Computed values

Crystal & System & Functional & Remark & Longest Cl-Si bond length within the adsorbate [Å] & Si-H bond length within the adsorbate [Å] \\
\hline
SiH₂Cl₂ adsorbed on a Ni/Si-terminated NiSi(111) slab already carrying 1.9 dmap per nm² & 1.54 nm² cell, dmap: 1-dimethylamino-2-propoxide & rev-vdW-DF2 & an adsorbed state may be short-lived; only a state on top of the layer, and a chemisorbed one may have been missed; the layer has a lower arrangement that the search missed & 2.07 & 1.48 \\